Computed values

Task: estimate the rev-vdW-DF2 result for COH on Ru(10-15) (remark: this method missed its lab check).
Answer: formation energy (against CH4(g), H2O(g) and H2(g)) 0.94 eV

Task: estimate the HSE06 result for O vacancy with 2 added H atoms near the amorphous Al2O3/amorphous InGaZnO4 interface (6.4 Å into the amorphous InGaZnO4 from interface 1) (remark: one site in one model; the glass itself may hold the carrier; the passivant doesn't stay bonded at the defect; includes a wider rearrangement of the stack; its depth differs with its charge; this method missed its lab check).
Answer: transition level above valence band of amorphous InGaZnO4 (+4/+2) 2.45 eV

Q: What does PBEsol+SOC + Landauer transport give for C-doped Σ5 (210)[001] symmetric tilt grain boundary in fcc Ir (interstitial, 3.03 solute atoms per nm²) (remark: the same calculation in r2SCAN missed its lab check on pure metals' clean boundaries; may not be converged)?
A: The specific resistance added to the clean boundary's is 0.057 fΩ m², the specific resistance is 0.553 fΩ m², the mean electron reflection probability is 52.0 % and the Landauer conductance per area is 0.9394 ×10¹⁵ S/m².

Q: What does transition-state theory on HSE06-D3(BJ)//r2SCAN+rVV10 give for the reaction O-[C3H9Si]* + Ru(EtCp)2 → O-Ru(EtCp)* + [C3H9Si]EtCp (Ru(EtCp)2 = bis(ethylcyclopentadienyl)ruthenium) at a full inhibitor layer of (dimethylamino)trimethylsilane (bound by SiMe3(NMe2) + H* → SiC3H9* + C2H7N; 3.0 per nm²) on m-ZrO2(-111) hydroxylated with 4.5 bridging OH nm⁻² (1.33 nm² cell, gas at 10 Pa) (remark: not checked against measurements; from a constrained structure, not a true saddle; the final products' energy is unknown; with estimated vibrations)?
A: The log10 of the net rate per site in s⁻¹, ignoring competing reactions (150 °C) is -72.5, the log10 of the net rate per site in s⁻¹, ignoring competing reactions (250 °C) is -59.0 and the log10 of the net rate per site in s⁻¹, ignoring competing reactions (350 °C) is -49.8.

Q: What does r2SCAN+rVV10 give for the etch step HBr(g) → Br (on 1 Al) + H (on 1 O) (HBr splitting its H-Br bond, starting over Al and O) on bare amorphous Al2O3 (1.11 nm² cell) (remark: one patch of a glass that a learned potential made; charges from the smooth valence density)?
A: The total Bader charge of the atoms that came from the gas (with the products adsorbed) is -0.16 e.

Task: estimate the rev-vdW-DF2//r2SCAN+rVV10 result for the etch step (*O)3SiBr + HCl(g) → (*O)3SiCl + HBr(g) (HCl replacing Br) on α-cristobalite SiO2(101) at a single-silanol coverage of 4.9 groups/nm² (1.63 nm² cell) (remark: r2SCAN+rVV10 missed its lab check on barriers).
Answer: activation barrier (from the adsorbed state) 1.85 eV, transition-state energy (relative to the separated reactants) 1.43 eV and reverse barrier (from the adsorbed products) 1.75 eV

Q: What does ωB97M-V//ωB97X-D3(BJ) give for gaseous IrF(CO)2 (name: dicarbonylfluoroiridium)?
A: The change in the cation's energy on relaxing from the neutral's geometry is -0.24 eV and the change in the anion's energy on relaxing from the neutral's geometry is -0.48 eV.

Q: What does ωB97M-V//ωB97X-D3(BJ) give for the gas-phase dissociative electron attachment e⁻ + InCl2(OMe) → InCl2⁻ + OCH3 (remark: not checked against measurements)?
A: The thermochemical threshold energy at 0 K is -0.47 eV.

Task: estimate the r2SCAN-D4//ωB97X-D3(BJ) result for dissociative electron attachment to gas-phase NbOF yielding O⁻ and NbF (remark: not checked against measurements).
Answer: thermochemical threshold energy at 0 K 6.05 eV

Q: What does r2SCAN ΔSCF on r2SCAN+rVV10 geometries give for a surface Mo atom (bonded to 10 Mo, and to C of the adsorbate; level with the adsorbate-free surface's top heavy atom) beside intact adsorbed imidazole on bare Mo(110) (coverage 0.89 per nm²) (remark: its lab check passed, but had no case like this)?
A: The core-level Mo 3d5/2 binding energy (from the Fermi level, calibrated to one measured line) is 227.68 eV, the core-level Mo 3d5/2 binding-energy shift (relative to the substrate's own line) is -0.22 eV, the initial-state part of the Mo 3d5/2 shift (relative to the substrate's own line) is -0.11 eV and the final-state (screening) part of the Mo 3d5/2 shift (relative to the substrate's own line) is -0.11 eV.

Q: What does transition-state theory on r2SCAN+rVV10 give for a single Pt adatom on a (1×1) Pt monolayer on W(110) (remark: not checked against measurements; the added element's arrangement is assumed)?
A: The rate per path of hopping in the easiest direction (25 °C) is 150000 s⁻¹, the rate per path of hopping in the easiest direction (100 °C) is 3.5e+06 s⁻¹, the rate per path of hopping in the easiest direction (250 °C) is 1.3e+08 s⁻¹ and the rate per path of hopping in the easiest direction (400 °C) is 9.7e+08 s⁻¹.

Task: estimate the rev-vdW-DF2 result for an adlayer of atomic Cl on Si-terminated TiSi(210) (axes b < c < a) (0.97 nm² cell).
Answer: work function (8.2 per nm²) 5.36 eV, mean Bader charge per adsorbate (8.2 per nm²) -0.62 e, work function (10.3 per nm²) 5.50 eV and mean Bader charge per adsorbate (10.3 per nm²) -0.60 e

Q: What does ωB97M-V//PBE0-D3(BJ) give for the gas-phase reaction RhCl(PF3)2 + SiH4 → RhH(PF3)2 + SiH3Cl (remark: not checked against measurements)?
A: The reaction enthalpy at 298 K is 4.8 kJ/mol, the Gibbs energy of reaction at 298 K and 1 bar is -1 kJ/mol, the Gibbs energy of reaction at 500 K and 1 bar is -6 kJ/mol and the Gibbs energy of reaction at 700 K and 1 bar is -12 kJ/mol.

Task: estimate the transition-state theory on rev-vdW-DF2//r2SCAN+rVV10 result for the etch step *HfF4 + HF(g) → *HfF4-F + H (on 1 O) (HF splitting its H-F bond) on fluorinated monoclinic HfO2(-111), with 18.3 F per nm² (at a site where one Hf atom starts bonded to O at 1.96, O at 1.98, O at 2.22, F at 2.01, F at 2.05, F at 2.14, F at 2.34 Å, 1.31 nm² cell) (remark: not checked against measurements; the surface is metastable, as it has a lower form).
Answer: log10 of the rate of crossing the barrier in s⁻¹ (from the gas at 1 Torr, per free site, 25 °C) -9.8, log10 of the rate of crossing the barrier in s⁻¹ (from the gas at 1 Torr, per free site, 250 °C) -4.7, log10 of the rate of crossing the barrier in s⁻¹ (from the gas at 1 Torr, per free site, 600 °C) -2.0, log10 of the rate constant of crossing the barrier in s⁻¹ (from the adsorbed state, 25 °C) -9.0, log10 of the rate constant of crossing the barrier in s⁻¹ (from the adsorbed state, 250 °C) 0.3 and log10 of the rate constant of crossing the barrier in s⁻¹ (from the adsorbed state, 600 °C) 5.3

Q: What does scalar-relativistic CCSD(T) give for an isolated neutral Rh–Ta atom pair (lowest electronic state found, head-on collision, by centre-of-mass energy) (remark: not checked against measurements; lacks spin-orbit coupling, which matters here)?
A: The distance of closest approach (at 1 eV) is 1.667 Å, the distance of closest approach (at 3 eV) is 1.624 Å, the distance of closest approach (at 10 eV) is 1.520 Å and the distance of closest approach (at 30 eV) is 1.367 Å.

Task: estimate the ωB97X-D3(BJ) result for the exchange reaction MoOCl4(g) + Zn(C2H5)2(g) → MoO(C2H5)Cl3(g) + Zn(C2H5)Cl(g).
Answer: Mo-Cl distance (reacting bond in the first reactant) 2.27 Å, Mo-Cl Mayer bond order (reacting bond in the first reactant) 1.09, Hirshfeld charge on the Mo in the first reactant 0.82 e, Zn-C distance (reacting bond in the second reactant) 1.96 Å, Zn-C Mayer bond order (reacting bond in the second reactant) 0.97 and Hirshfeld charge on the Zn in the second reactant 0.48 e

Q: What does HSE06 give for P on N's site in α-Si3N4 (space group P31c) (on the 6c site with 3 Si neighbours at a mean 1.73 Å) (remark: the host's gap may be too narrow)?
A: The transition level above valence band (+2/+1) is 0.63 eV, the transition level below conduction band (+2/+1) is 5.50 eV, the transition level above valence band (+1/0) is 0.97 eV, the transition level below conduction band (+1/0) is 5.16 eV, the transition level above valence band (0/-2) is 4.98 eV and the transition level below conduction band (0/-2) is 1.16 eV.

Task: estimate the r2SCAN with semicore states result for an In atom (bonded to 5 O at 2.05 to 2.43 Å) in low-density a-InGaZnO4 (ρ = 5.53 g/cm³) (defect-free, quenched sample 4) (remark: such values missed their lab check, which had only other elements; a learned potential made the glass).
Answer: quadrupole coupling C_Q of ¹¹⁵In -226 MHz

Task: estimate the r2SCAN + transition-state theory with a kT/h prefactor result for a twofold-coordinated N with a dangling bond (bonded to two Si) near Si3N4/GaN interfaces on polar GaN faces (2.4 Å into the amorphous Si3N4 from interface 2, the N face, (000-1), of GaN against Si3N4, total charge 0, reaction: N-H + H′2 → N-H′ + HH′) (remark: one path at one site in one model; an end point may not be fully relaxed; more than one step, with one saddle converged; not checked against measurements).
Answer: log10 of the zero-point-corrected reverse rate per second (at 125 °C) -1.2 and log10 of the zero-point-corrected reverse rate per second (at 400 °C) 4.8

Task: estimate the scalar-relativistic r2SCAN result for an isolated neutral Mg–Y atom pair (lowest electronic state found, head-on collision, by centre-of-mass energy) (remark: not checked against measurements).
Answer: distance of closest approach (at 1 eV) 2.326 Å, distance of closest approach (at 3 eV) 2.043 Å, distance of closest approach (at 10 eV) 1.656 Å, distance of closest approach (at 30 eV) 1.328 Å, distance of closest approach (at 100 eV) 0.994 Å and distance of closest approach (at 300 eV) 0.717 Å

Task: estimate the r2SCAN+rVV10 result for the band of the symmetric Si-H stretch of SiH3 bonded to Ge (one mode per cell) at the reacting site after the step SiH3Cl(g) → SiH3* + Cl* (at the two atoms of one dimer (bare Ge and bare Ge)) on H/Si(001)-(2×1) (fully covered apart from the reacting sites) (2.4 nm² cell) (remark: the product may have lower forms).
Answer: mean length of the stretching bonds 1.484 Å and Cartesian force constant between the bond's two atoms (along the bond) 16.8 eV/Å²

Q: What does HSE06 on r2SCAN geometries give for hexagonal SiC (4H, P6₃mc) containing 7.6×10²⁰ Al atoms/cm³ in place of 1.56% of the C atoms (periodic array of neutral dopants, site beside 4 Si (hexagonal), at the undoped r2SCAN lattice, site symmetry 3m, no spin-orbit coupling) (remark: not checked against measurements; another form is close in energy, and other methods may prefer it)?
A: The computed mean energy of the majority-spin impurity band in the gap (above the valence band edge) is 0.99 eV, the computed bottom of the majority-spin impurity band in the gap (above the valence band edge) is 0.73 eV, the computed top of the majority-spin impurity band in the gap (above the valence band edge) is 1.22 eV, the filling of the majority-spin impurity band in the gap is 100 %, the share on Al of the majority-spin impurity band in the gap is 20 % and the share on Al's neighbors of the majority-spin impurity band in the gap is 30 %.

Q: What does optB88-vdW//rev-vdW-DF2 give for H adsorbed on the Rh(111) surface with 1.9 preadsorbed EtCp ligands per nm² (1.57 nm² cell) (remark: the same calculation in rev-vdW-DF2 missed its lab check on clean surfaces)?
A: The formation energy (against H2(g)) is -0.42 eV.

Q: What does r2SCAN give for N substituting for O in an orthorhombic Hf0.5Zr0.5O2 capacitor with W(001) electrodes (9.0 Å from the electrode's outer plane at interface 2, in the orthorhombic Hf0.5Zr0.5O2, at a site bonded to 1 Hf + 2 Zr, 7.5×10¹³ per cm²) (remark: one site in one model)?
A: The charge state at the electrode's Fermi level is -1 e, the number of Bader electrons that the electrode gains from the defect is -0.20, the Bader charge of the N atom is -1.66 e and the length of the N atom's shortest bond, to Zr is 2.01 Å.